DFT results

Q: What does DFT (PBEsol) give for In$_3$Ga$_2$P$_3$As$_2$ (R3m) (under 3 GPa pressure)?
A: The computed energy gap is 0.2 eV.

Q: What does SevenNet-l3i5 (machine-learned potential) give for wurtzite carborundum (under uniaxial strain of -1% in the [11$\bar{2}$0] direction)?
A: The softest optical mode frequency at q = 0 (negative if unstable) is 235.7 cm^-1.

Task: estimate the rVV10 result for PbZnSe$_2$ (P3m1).
Answer: volume per atom 31 A^3/atom

Task: estimate the r2SCAN meta-GGA result for AlGa3P4 (P-43m) (+1.2% biaxial strain in the (001) plane).
Answer: direction-averaged hole mass m$_h$ (harmonic mean) 0.256 m0, energy relative to the unstrained structure 2.614 meV/atom and half-trace of the in-plane stress tensor (compression negative) 1.697 GPa